Calculated properties

1. Hf3Ti2Pt3 in P63/mcm, No. 193, neutral Ti vacancy (V_{Ti}), 32-atom cell, from the pure elements: PET-MAD-S 1.6 (machine-learned potential) defect formation energy 2.0 eV